{"compound": "Cu5Ir", "space_group": "Amm2", "method": "HSE06", "remark": "doubtful: it includes the strain energy of another functional's geometry", "formation energy [eV atom⁻¹]": 0.10}
{"compound": "CoCuSn6", "space_group": "R-3", "method": "rev-vdW-DF2", "remark": "doubtful: it includes the strain energy of another functional's geometry", "formation energy [eV atom⁻¹]": 0.02}